We ran HSE06 ΔSCF on r²SCAN+rVV10 geometries on a surface Hf atom (bonded to 4 O and 2 F, and to O of the adsorbate; 1.0 Å below the adsorbate-free surface's top heavy atom) beside reacted hexafluoroacetylacetone (enol) (split into C5HF6O2 (on Hf) and H (on O)) on surface-fluorinated monoclinic HfO₂(001) bearing 7.6 bridging fluorine atoms per square nanometer (0.95 nm⁻² coverage) (remark: its lab check passed, but had no case like this; one of several forms of this termination; the surface is metastable, as it has a lower form; other products may be lower; less sure for a transition metal in a compound) and found that its ΔE_B(Hf 4f7/2) relative to the substrate line is 0.12 eV.